First-principles data

Within r²SCAN, alpha-ThSi2-type LaGe2 (I41/amd) is found to have a Bader volume averaged over La sites of 23.6 Å3 and a Bader volume averaged over Ge sites of 24.4 Å3.